{"compound": "wurtzite-structure AlN containing 16.7 at.% zinc and 16.7 at.% hafnium relative to total cations", "system": "(0001) film, in-plane biaxial strain 0%, a single quasi-random Al₃₂Zn₈Hf₈N₄₈ configuration", "method": "r2SCAN+rVV10", "remark": "not checked against measurements", "ε11^S (static, ⊥ c)": 9.48, "c-axis static dielectric constant, strain-clamped": 12.91}